Task: estimate the r2SCAN+rVV10//PBE0-D3(BJ) result for the gas-phase reaction AlH2(hfac) → Al(hfac) + H2 (hfac: hexafluoroacetylacetonate) (remark: not checked against measurements).
Answer: reaction enthalpy at 298 K 148.4 kJ/mol

Q: What does PBE0-D3(BJ)/SMD//B3LYP-D4 give for the wet-etch step in which HF in water breaks the Ga-P bond of the GaP cluster model Ga(OH)₂(H₂O)-PH₂ (2 additional explicit water molecules, 1 M etchant, pathway in which the metal first binds the incoming group) (remark: this method missed its lab check; includes the metal's uptake of water; the metal may hold too few waters)?
A: The Gibbs energy of the reactant complex relative to the separated reactants (25 °C) is -16.6 kJ/mol, the Gibbs energy of the first transition state relative to the separated reactants (Ga-F forms, Ga-O breaks and 2 H transfers, 25 °C) is 25.8 kJ/mol, the Gibbs energy of the first intermediate relative to the separated reactants (with the bond whole and a new group other than water on the metal, 25 °C) is -29.3 kJ/mol, the Gibbs energy of the second transition state relative to the separated reactants (H transfer, 25 °C) is 27.7 kJ/mol, the Gibbs energy of the second intermediate relative to the separated reactants (with the bond whole and a new group other than water on the metal, 25 °C) is -5.1 kJ/mol and the Gibbs energy of the product complex relative to the separated reactants (25 °C) is -24.3 kJ/mol.

Task: estimate the LC-ωPBE-D3(BJ)/SMD//B3LYP-D4 result for aqueous-phase scission of the germanium–silicon bond in GeH(OH)₂-SiH₃ (a molecular model for SiGe) by the F⁻ ion (explicit solvation by 3 further H2O, 1 mol dm⁻³ etchant, by an associative mechanism) (remark: this method missed its lab check).
Answer: Gibbs energy of the reactant complex relative to the separated reactants (25 °C) 27.1 kJ/mol, Gibbs energy of the first transition state relative to the separated reactants (Ge-F forms, 25 °C) 47.8 kJ/mol, Gibbs energy of the first intermediate relative to the separated reactants (adduct, 25 °C) 38.8 kJ/mol, Gibbs energy of the second transition state relative to the separated reactants (Ge-Si breaks, 25 °C) 149.5 kJ/mol, Gibbs energy of the second intermediate relative to the separated reactants (with the bond broken and a new group on the center, 25 °C) 141.6 kJ/mol and Gibbs energy of the third transition state relative to the separated reactants (H transfer, 25 °C) 145.9 kJ/mol

Task: estimate the HSE result for Sb on N's site in wurtzite AlN in P63mc (in its lowest form at each charge) (remark: not checked against measurements).
Answer: change in formation energy at a hydrostatic volume change of -1.5% (charge +1, Fermi level at the valence band top) 448 meV, change in formation energy at a hydrostatic volume change of +1.5% (charge +1, Fermi level at the valence band top) -437 meV, change in formation energy at -2% biaxial strain in the (001) plane (charge +1, Fermi level at the valence band top) 942 meV, change in formation energy at +2% biaxial strain in the (001) plane (charge +1, Fermi level at the valence band top) -879 meV, change in formation energy at -1% strain under uniaxial stress along [100] in the most favourable orientation (charge +1, Fermi level at the valence band top) 157 meV and change in formation energy at +1% strain under uniaxial stress along [100] in the most favourable orientation (charge +1, Fermi level at the valence band top) -160 meV

Q: What does LC-ωPBE-D3(BJ)/SMD//B3LYP-D4 with no outer waters and a literature proton hydration energy give for the loss of H⁺ from [Mg(H₂O)₆]²⁺ to form [Mg(OH)(H₂O)₅]⁺ in aqueous solution (remark: the same calculation in ωB97M-V/SMD missed its lab check; the method's mean absolute error on like measurements is 4.1 log units)?
A: The pKa at 25 °C is 13.1.

Task: estimate the DD-RSH-CAM result for Fᵢ in anatase (titanium dioxide) (remark: a lower state may be missing; the guest may have taken a host atom's site; this method missed its lab check).
Answer: transition level above valence band (+2/+1) 1.66 eV, transition level below conduction band (+2/+1) 3.00 eV, transition level above valence band (+1/-1) 3.11 eV and transition level below conduction band (+1/-1) 1.55 eV

Q: What does ωB97M-V//ωB97X-D3(BJ) give for the gas-phase ion-pair formation e⁻ + Ta(NEt)Br3 → Ta(NEt)Br2⁺ + Br⁻ + e⁻ (remark: not checked against measurements)?
A: The thermochemical threshold energy at 0 K is 8.59 eV.

Q: What does ωB97M-V//ωB97X-D3(BJ) give for gaseous Al(dmae) (name: (2-dimethylaminoethoxo)aluminium) (remark: not checked against measurements)?
A: The vertical ionization energy is 7.25 eV and the adiabatic ionization energy is 6.87 eV.

Task: estimate the r2SCAN-D4//ωB97X-D3(BJ) result for the electron-induced heterolytic dissociation Ru(CO)₃(N₂) → Ru(CO)₂(N₂)⁻ + CO⁺ in the gas phase (remark: not checked against measurements).
Answer: thermochemical threshold energy at 0 K 13.93 eV

Task: estimate the ωB97M-V//r2SCAN+rVV10 result for HF on hydroxylated β-phase Ga₂O₃(010), 5.8 terminal and 5.8 bridging OH per nm² (undissociated, 0.73 molecules/nm²) (remark: not checked against measurements; at best metastable, as a reacted form is lower in r2SCAN+rVV10).
Answer: adsorption energy (negative if bound) -0.74 eV

Task: estimate the transition-state theory on ωB97M-V//r2SCAN+rVV10 with a CCSD(T) cluster correction result for the reaction SiH4(g) + H* → SiH3* + H2(g) (exchange with a surface group; the molecule's Si atom gives one of its own H atoms to the leaving group, and takes the surface's) at a surface Si atom on H-covered Si0.5Ge0.5(001)-2×1, strained to the lattice of Si (−2.0%) (2.36 nm² cell) (remark: not checked against measurements; one random arrangement of the alloy).
Answer: log10 of the rate of crossing the barrier in s⁻¹ (from the gas at 1 Torr, per free site, 400 °C) -12.2, log10 of the rate of crossing the barrier in s⁻¹ (from the gas at 1 Torr, per free site, 600 °C) -8.1, log10 of the rate of crossing the barrier in s⁻¹ (from the gas at 1 Torr, per free site, 800 °C) -5.4, log10 of the rate of crossing the barrier in s⁻¹ (from the gas at 1 Torr, per free site, 1000 °C) -3.6, log10 of the rate constant of crossing the barrier in s⁻¹ (from the adsorbed state, 400 °C) -5.2 and log10 of the rate constant of crossing the barrier in s⁻¹ (from the adsorbed state, 600 °C) -0.9

Task: estimate the r2SCAN+rVV10 result for a regular Ga-O bond near the interface of amorphous Al2O3 on amorphous InGaZnO4 (1.1 Å into the amorphous InGaZnO4 from interface 2, total charge 0, reaction: Ga-O + H2 → Ga-H + H-O) (remark: one path at one site in one model; may include a change elsewhere in the stack; the bonds that change differ from those named; not checked against measurements).
Answer: energy of the initial state relative to the neutral site alone and H2 in the gas 1.20 eV, energy of the transition state relative to the neutral site alone and H2 in the gas 1.81 eV and energy of the final state relative to the neutral site alone and H2 in the gas 1.70 eV

Task: estimate the PBE0-D3(BJ)//ωB97X-D3(BJ) result for the gas-phase dissociative ionization e⁻ + PdH → Pd + H⁺ + 2 e⁻ (remark: not checked against measurements).
Answer: thermochemical threshold energy at 0 K 15.94 eV

Q: What does optB88-vdW//rev-vdW-DF2 give for Ta(NH)Br₅/ε-TaN(10-11) (N-terminated surface) (remark: the same calculation in rev-vdW-DF2 missed its lab check; some starts fell apart, so it may be short-lived)?
A: The formation energy (against Ta(s), HBr(g), NH3(g) and H2(g)) is -9.13 eV.

Q: What does r2SCAN+rVV10 give for a 5-layer stack of BN in Ab Bc Cb Ba Ac stacking (site letters run upward through the stack, cations lowercase and anions uppercase) (remark: not checked against measurements)?
A: The valence band maximum relative to the vacuum above (at K) is -5.729 eV, the share of the valence band maximum on layer 1 from the bottom is 100 %, the share of the valence band maximum on layer 2 from the bottom is 0.00 %, the share of the valence band maximum on layer 3 from the bottom is 0.00 %, the share of the valence band maximum on layer 4 from the bottom is 0.00 % and the share of the valence band maximum on layer 5 from the bottom is 0.00 %.

Task: estimate the r2SCAN ΔSCF on r2SCAN+rVV10 geometries result for a C atom (bonded to 2 F and C, and to Co of the surface; one of 2 alike) of intact adsorbed hexafluorobutadiene on pristine cobalt (0001) substrate (adsorbed at an areal density of 1.19/nm²) (remark: its lab check passed, but had no case like this).
Answer: core-level C 1s binding energy (from the Fermi level, calibrated to one measured line) 287.67 eV

Task: estimate the ωB97X-D3(BJ) result for gaseous ReCl3⁺ (quartet, cation of: rhenium trichloride).
Answer: Hirshfeld charge on the Re atom 0.69 e, Hirshfeld charge on each Cl atom 0.10 e, Hirshfeld spin population on the Re atom 2.52 and Hirshfeld spin population on each Cl atom 0.16

Q: What does harmonic transition-state theory on r2SCAN+rVV10//rev-vdW-DF2 give for the reaction HCOO* → CO2* + H* on Ir(111) (remark: the same calculation in rev-vdW-DF2 missed its lab check on barriers)?
A: The log10 of the forward rate constant in s⁻¹ (200 °C) is 3.4, the log10 of the forward rate constant in s⁻¹ (300 °C) is 5.1, the log10 of the forward rate constant in s⁻¹ (400 °C) is 6.3 and the log10 of the backward rate constant in s⁻¹ (300 °C, per site at unit coverages) is 3.9.

Q: What does r2SCAN+rVV10//rev-vdW-DF2 give for gaseous GaC12H25N2 in the saturated vapor over solid Ga2(C8H15N2)2(Et)4 (C8H15N2 has SMILES CCC(C)N=C1CCC[N-]1) (molecular crystal, space group P21/c, 2 formula units per primitive cell, hypothetical packing copied from the Al analogue) (remark: the same calculation in rev-vdW-DF2 missed its lab check on differences between like compounds; melting and decomposition are ignored)?
A: The mole fraction (at the temperature where the vapor pressure is 1 Torr) is 1.

Task: estimate the ωB97M-V//r2SCAN+rVV10 result for the etch reaction ZnO(s) + 2 HCl(g) + CO(g) → ZnCl2(CO)(g) + H2O(g) of ZnO bulk in P63mc (remark: only r2SCAN+rVV10 has a lab check's verdict).
Answer: overall reaction energy per atom removed -0.12 eV

Task: estimate the HSE06 (partly with r2SCAN force constants) + T-matrix and Boltzmann transport result for Hf on Sn's site in rutile SnO2 in P42/mnm (neutral, 1e20 defects/cm³) (remark: the same calculation in r2SCAN missed its lab check).
Answer: lattice thermal conductivity at 300 K (perpendicular to c) 33.8 W/(m K) and lattice thermal conductivity at 300 K (along c) 50.0 W/(m K)

Q: What does TASK on r2SCAN+rVV10 geometries give for the Ag(001)/P4mm-PbTiO₃(001)/Ag(001) junction in short circuit (17 cation planes thick, ending in TiO2, fcc Ag strained to fit the film, abrupt single-domain model) (remark: the same calculation in HSE06 missed its lab check; the electrode is strained by up to 5.0%; carriers spilled into the film in r2SCAN+rVV10, so barriers and fields reflect a pinned band edge, not the interface)?
A: The electron barrier (interface that the polarization points away from) is 0.81 eV, the electron barrier (interface that the polarization points toward) is -0.52 eV, the hole barrier (interface that the polarization points away from) is 1.64 eV and the hole barrier (interface that the polarization points toward) is 2.97 eV.

Q: What does HSE06 on r2SCAN geometries give for an O atom (neighbours Zn at 1.96 Å (which has 4 O), Zn at 2.04 Å (4 O), In at 2.14 Å (5 O), In at 2.31 Å (4 O); 5.13 Å from the defect) at an O vacancy holding one H (charge 0; as H on metal; the missing O was bonded to 2 In and 1 Ga; nearest metals Ga at 1.7 Å, In at 2.3 Å, In at 3.3 Å, Ga at 3.5 Å and Zn at 3.7 Å) in a-InGaZnO₄ obtained at a quenching rate of 270 K ps⁻¹ (remark: a learned potential made the glass; this form is never the stable one in HSE06)?
A: The net s spin on the atom (in its PAW sphere) is 0.010 electrons and the net p spin on the atom (in its PAW sphere) is 0.066 electrons.

Task: estimate the HSE06 on r2SCAN geometries result for an In atom (bonded to 5 O; to 4 O without the defect; 3.73 Å from the defect) at an O vacancy holding one H (charge +1; as H on metal; the missing O was bonded to 4 In; nearest metals In at 2.0 Å, In at 2.1 Å, In at 2.2 Å, In at 2.8 Å and In at 3.7 Å) in amorphous In-Ga-Zn oxide (In:Ga:Zn = 4:1:1) (remark: such values missed their lab check, which had only other elements; a learned potential made the glass).
Answer: quadrupole coupling C_Q of ¹¹⁵In 221 MHz